Calculated properties

Calculations on a neutral vacancy on the Ru sublattice in monoclinic RuP4 (Ru-rich) with r²SCAN yield a defect formation energy (no ionic relaxation) of 4.85 eV and a change in total magnetic moment of 0.0 Bohr magnetons.
Calculations on Zn on Al's site in α-Al2O3 (space group R-3c) with HSE06 (remark: further charges may be stable) yield an emission linewidth at 300 K for electron capture by the 0 charge state of 0.64 eV.
Calculations on a Ce-on-Ga substitution in Ga4TiO8 (gallium titanium oxide) (space group C2/m, no. 12) (site 4i at 0.24 0 0.64, in the growth that favours it most) with r2SCAN with HSE06 band edges (remark: further charges may be stable) yield a formation energy (charge +1, Fermi level at VBM) of -1.06 eV.
With r2SCAN+rVV10 with HSE06 band edges, we obtain for a Mg-on-La substitution in La3SbS6 (space group Cmc2_1, no. 36) (site 8b at 0.19 0.4 0.08) (remark: further charges may be stable) a number of unpaired electrons in the 0 charge state of 1 and a number of unpaired electrons in the -1 charge state of 0.00.
Calculations on the (11-20) surface of Sr3ZnPtO6 (space group R-3c) (ending in 2 Sr over 2 O, from the bulk band edges) with r²SCAN yield an electron affinity χ of 0.02 eV.
Calculations on a La-on-Ca substitution in Ca2ZnO3 (calcium zinc oxide) (space group Cmc2_1, no. 36) (in the growth that favours it most) with r2SCAN with HSE06 band edges yield a midgap formation energy of -0.16 eV.
With r2SCAN+rVV10 with HSE06 band edges, we obtain for a vacancy on the Sb sublattice in Ca5Ga2Sb6 (calcium gallium antimonide) (space group Pbam, no. 55) (site 4h at 0.02 0.4 0.5, in the growth that favours it most) (remark: further charges may be stable) a midgap formation energy of 0.77 eV.
With HSE06, we obtain for a Ga antisite on the Zn site in InGaZnO4 (indium gallium zinc oxide) (space group P2/m, no. 10) (an ordered alloy) (remark: shallow levels aren't counted) a q (only stable state) of 1 e.
Calculations on a small electron polaron in C28H22N2O18Sm2 (space group P-1, no. 2) with r2SCAN+rVV10 (remark: the carrier may be free) yield a polaron binding energy of 0.46 eV, a level position below the CBM of 1.08 eV and a lattice deformation energy of 0.62 eV.
Calculations on the (010) surface of BaMg3Ge2 (space group C2/m) (ending in BaMg3Ge2 over BaMg3Ge2) with r²SCAN yield a surface energy γ of 0.88 J m⁻².
Calculations on TlZnPO4 (100) (space group P2_1, no. 4) (terminated by Tl over O, from the bulk band edges) with r²SCAN yield an electron affinity χ of 2.14 eV.
Calculations on a substitutionally disordered alloy of IrAs2.25P0.75 (space group Im-3, no. 204) with r²SCAN yield a mean first-shell distance R for Ir–As pairs of 2.45 Å, a mean first-shell distance R for Ir–P pairs of 2.37 Å, a mean nearest-neighbour As–As distance of 2.50 Å, a mean first-shell distance R for As–P pairs of 2.45 Å and a mean nearest-neighbour P–P distance of 2.38 Å.